With r²SCAN, we obtain for LaScN2 (R3m) an enthalpy of formation of -1.66 eV atom⁻¹.
Calculations on Sc3Pd2Ni (P4/mmm) with PBEsol yield an enthalpy of formation of -0.76 eV atom⁻¹.
Calculations on the Au-Al compound AuAl (P63/mmc) with LDA yield an enthalpy of formation of -0.40 eV atom⁻¹. In experiments on AuAl (phase not stated), the formation enthalpy is -18.5 kcal/mol (298 K).
Calculations on Ag2CdSiTe4 (I-42m) with PBEsol yield an enthalpy of formation of -0.12 eV atom⁻¹.
Calculations on the Li-In compound Li2In (Cmcm) with PBEsol yield an enthalpy of formation of -0.32 eV atom⁻¹.
Calculations on K2AuBr2Cl2 (Cmmm) with optB88-vdW (remark: doubtful: it includes the strain energy of another functional's geometry) yield an enthalpy of formation of -1.41 eV atom⁻¹.
With HSE06, we obtain for pyrochlore lutetium hafnate (Fd-3m) (remark: doubtful: it includes the strain energy of another functional's geometry) an enthalpy of formation of -3.60 eV atom⁻¹.
Calculations on ordered Zr0.5Ti0.5Si (Pmn21) with LDA (remark: doubtful: it includes the strain energy of another functional's geometry) yield an enthalpy of formation of -0.91 eV atom⁻¹.
With SOGGA11, we obtain for the Ag-Zn-Ga compound Ag2ZnGa (I-4m2) an enthalpy of formation of -0.01 eV atom⁻¹.
Calculations on CaYCuSi (calcium yttrium copper silicide) (F-43m) with r²SCAN yield an enthalpy of formation of -0.39 eV atom⁻¹.
With PBEsol, we obtain for Ba2Co2RhAuB4 (C222) an enthalpy of formation of -0.17 eV atom⁻¹.
With AM05, we obtain for Sr4Zn2SbAsBi2 (Cm) (remark: doubtful: it includes the strain energy of another functional's geometry) an enthalpy of formation of -0.79 eV atom⁻¹.